Simulation summary

Crystal	Space group	System	Method	Result
SnZrSrPbO6	P4/mmm, tetragonal	at 7.5 GPa	HSE06@PBE	calculated bandgap 4.18 eV
ordered Ge0.25Si0.75	Cmcm, orthorhombic	+3% uniaxial strain along [001]	r2SCAN meta-GGA	elastic strain energy 9.158 meV per atom; uniaxial normal stress (compression negative) 4.701 GPa